Computed values

rev-vdW-DF2 predicts that the surface reaction Ti(CH3CH(CH2)CH3)Cl3(ads) → TiCl3(ads) + CH3CH(CH2)CH3(ads) on Al-terminated γ-TiAl(110) (remark: this method missed its lab check) has a barrier height from the adsorbed reactant to the transition state of 0.61 eV.
ωB97M-V/SMD//B3LYP-D4 predicts that Si–N bond cleavage in SiH2(NH2)-NHSiH3 (a cluster model of H-rich nitride or polysilazane) by OH⁻ in aqueous solution (3 extra explicit H2O, [etchant] = 1 M, associative pathway) (remark: this method missed its lab check; ωB97M-V's Si-N barriers are far below those from measured etch rates) has a maximum Gibbs energy rise from the reactants or any minimum to a later transition state at 25 °C of 49.5 kJ mol⁻¹, a log10 of the pseudo-first-order Eyring rate constant per bond in s⁻¹ at 25 °C and 1 mol/L etchant of 4.1 and a log k2 (Eyring, per bond, k2 in M⁻¹ s⁻¹, 25 °C, infinite dilution) of 4.1.
RPBE//rev-vdW-DF2 gives HI on Si-terminated tetragonal MoSi2(112) with 7.3 preadsorbed Si atoms/nm² (in-plane cell area 1.24 nm²) (remark: the same calculation in rev-vdW-DF2 missed its lab check on clean surfaces; an adsorbed state may be short-lived; the search may have missed a lower arrangement of the layer) an adsorption energy E_ads (negative = bound) of 0.08 eV.
transition-state theory on r2SCAN+rVV10 gives the reaction SiH3CH3(g) → SiH2CH3* + H* (dissociative adsorption) at facing atoms of two dimer rows (bare Si and bare Si) on clean Si(001) 2×1 (A = 2.36 nm² per surface cell) (remark: this method missed its lab check on barriers; a lower path may exist; a state with two lone dangling bonds may have a lower, spin-polarized form) a log10 of the number of barrier crossings per second per free site from the gas at 1 Torr, 600 °C of 4.4, a log10 of the number of barrier crossings per second per free site from the gas at 1 Torr, 800 °C of 3.9, a log10 of the number of barrier crossings per second per free site from the gas at 1 Torr, 1000 °C of 3.7, a log10[k(400 °C)/s⁻¹], starting from the adsorbed state of 11.8, a log10[k(600 °C)/s⁻¹], starting from the adsorbed state of 11.8 and a log10[k(800 °C)/s⁻¹], starting from the adsorbed state of 11.9.
DFT-r2SCAN gives an O atom (bonded to 2 Ga and 2 Zn; to 3 Ga and 1 Zn without the defect; 1.83 Å from the defect) at an O vacancy (charge +2; the missing O was bonded to 2 Ga and 1 Zn; nearest metals Zn at 1.6 Å, Ga at 2.3 Å, Ga at 2.3 Å, Ga at 2.6 Å and Ga at 3.2 Å) in am-InGaZnO4 (remark: not checked against measurements; a learned potential made the glass; without the cell's charged background, about 0.2 eV higher per unit of positive charge; with the core hole its sign may differ) an O 1s binding energy shift in the initial-state approximation, relative to the O mean in the pristine film of 0.68 eV and an O 1s binding energy shift without final-state effects, relative to the same atom in the absence of the defect of 0.33 eV.
DFT-r2SCAN predicts that H_i in a-In-Ga-O (In:Ga = 2:1) (mean for oxygen sites bound to 3 In) (remark: a learned potential made the glass; not checked against measurements) has a ΔE vs the average O site for the +1 charge state of -0.32 eV.
DFT-r2SCAN gives a tungsten-on-germanium substitution (WGe) in alpha-quartz GeO2 (space group P3121) a minimum W–O interatomic distance in charge state +2 of 1.79 Å, a displacement of W from the lattice site in charge state +2 of 0.01 Å, a minimum W–O interatomic distance in charge state +1 of 1.83 Å, a displacement of W from the lattice site in charge state +1 of 0.04 Å, a minimum W–O interatomic distance in charge state 0 of 1.92 Å and a displacement of W from the lattice site in charge state 0 of 0.06 Å.
ωB97M-V with measured sublimation enthalpies predicts that the reaction MoO2(acac)2(g) + 7/4 BH3(g) → Mo(s) + 7/4 BH2OC(CH3)(CHC(CH3)(O))(g) + 5/4 CO2(g) + 7/4 H2(g) (acac: acetylacetonate) (remark: this method missed its lab check) has a 298 K reaction enthalpy of -3.05 eV.